Task: estimate the HSE06 at r²SCAN's lattice result for Na<sub>Ga</sub> in wurtzite gallium nitride (space group P6<sub>3</sub>mc) (charge 0, Cs but nearly C3v symmetry).
Answer: average distance between the defect Na atom and 4 neighboring N atoms 2.218 Å